First-principles data

Q: What does DFT (r2SCAN) give for Na3ScF6 (Fm-3m)?
A: The calculated smallest direct gap is 6.62 eV.